Simulation summary

HSE06 gives Cs2PbCl6 in Fm-3m a calculated E_gap of 2.4 eV.
HSE06 gives NaVO(AsO4) in P21/c, no. 14 a calculated E_gap of 3.2 eV.
HSE06 gives MgAl2SnO6 in R3, no. 146 a calculated E_gap of 5.2 eV.
HSE06 gives Li2GeAs2 in P21/c, no. 14 a calculated E_gap of 1.3 eV.